Calculated properties

compound & symmetry & case & method & remark & result \\
\hline
trigonal Ta$_7$NbC$_4$ & P3m1 & N atom occupying a C lattice site (N$_\text{C}$) (site 4 of 4), 1 of 16 replaced & r2SCAN meta-GGA & - & lattice constant a 3.109 Å; c 19.78 Å; average distance from the impurity site to the 6 nearest atoms 2.193 Å; atomic volume change ΔΩ/Ω$_0$ -0.288 % \\
monoclinic Ga$_2$Al$_2$PSb$_3$(010) & Cm & 10.5-Å-thick slab & r2SCAN meta-GGA & - & conduction band minimum below the vacuum level 4.22 eV \\
Rb3RhH6 & Fm-3m & - & PET-OMat-S+D3(BJ) (machine-learned potential) & - & bulk modulus B$_0$ 26 GPa \\
orthorhombic MgSc$_2$In(110) & Pmmm & 7.7-Å-thick slab & HSE06 hybrid DFT & doubtful: it includes the strain energy of another functional's geometry & surface energy σ 1.16 J/m^2 \\
Ga3Al5P5As3 & Cm & - & DFT (PBEsol) & - & bulk modulus B$_0$ 80 GPa \\
CaZrP & P4/nmm & (100) surface, 6.2 Å film & MGGAC & - & workfunction 3.63 eV \\
monoclinic MnFe$_3$Sn$_2$F$_{12}$ & C2 & - & DFT (PBEsol) & doubtful: the cell and its end members may not have kept one structure & energy of mixing ΔE$_{mix}$ (reference states: Mn$_2$SnF$_6$ and Fe$_2$SnF$_6$, both in space group P-31m) 10.33 meV atom⁻¹ \\
WMoCu2Al8 & P312 & In substituting for Al (next to 6 Al, 3 Cu and 3 W), 1 in 24 & DFT (PBEsol) & - & near-Fermi-level density of states (DOS, window half-width ≈ 0.4 eV) 0.571 states/eV per atom \\
rhombohedral Au$_2$Cu$_3$InSn$_6$(11-20) & R-3 & 7.5-Å-thick slab & DFT (PBEsol) & - & surface energy σ 0.72 J/m^2 \\
Na2NiGaF7 & Imma & Pb substituting for Na (site 1 of 2), 1 in 8 & N12 & not the ground state; doubtful: it includes the strain energy of another functional's geometry & substitution energy 2.43 eV \\
Mg4STe3 & Pmm2 & neutral Te-on-S antisite, 32-atom cell, from the pure elements & DFT (PBEsol) & - & energy of formation 1.06 eV \\
Ti3Ta2NbRu6 & I4/mmm & neutral Ti vacancy (site 1 of 2), 24-atom cell & DFT (PBEsol) & - & near-Fermi-level density of states (DOS, window half-width ≈ 0.4 eV) 0.583 states/eV per atom \\